Calculated properties

| formula | system | method | remark | result |
|---|---|---|---|---|
| W (110), bare | reaction [C4H9S]* + HfI4 → I* + [C4H9S]HfI3 at a full inhibitor layer of butanethiol (bound by BuSH → C4H9S* + ½ H2; 6.1 per nm²), less one molecule per cell,, A = 1.48 nm² per cell | rev-vdW-DF2//r2SCAN+rVV10 | not checked against measurements; the reference layer relaxed to a lower form; the top may be a constrained point on the way into the layer | E_TS relative to the separated reactants 2.04 eV |
| pristine amorphous HfO₂ | reaction Hf(NMe2)4 → Hf(NMe2)3* + NMe2* (Hf(NMe2)4 = tetrakis(dimethylamido)hafnium) at a full inhibitor layer of butanethiol (bound by BuSH → C4H9S* + H*; 0.8 per nm²), A = 1.19 nm² per cell | r2SCAN+rVV10 | not checked against measurements; an unconfirmed saddle; one patch of a glass that a learned potential made | E_TS relative to the separated reactants -1.95 eV; barrier height measured from the adsorbed state 1.31 eV; shift of the transition-state energy by the inhibitor, inhibited less uninhibited surface, each at its best site 1.54 eV |
| clean TiN(100) | reaction Mo(cht)(CO)3 → C10H7MoO3* + H* (by C-H scission, on the surface's metal atoms; Mo(cht)(CO)3 = tricarbonyl(cycloheptatriene)molybdenum) at a full inhibitor layer of bis(dimethylamino)dimethylsilane (bound by SiMe2(NMe2)2 → SiC4H12N* + C2H6N*; 1.1 per nm²), less one molecule per cell,, A = 1.78 nm² per cell | optB88-vdW//r2SCAN+rVV10 | not checked against measurements | E_TS relative to the separated reactants -0.55 eV; barrier height measured from the adsorbed state 1.37 eV; shift of the transition-state energy by the inhibitor, inhibited less uninhibited surface, each at its best site -0.10 eV; energy of the adsorbed products relative to the separated reactants -0.98 eV |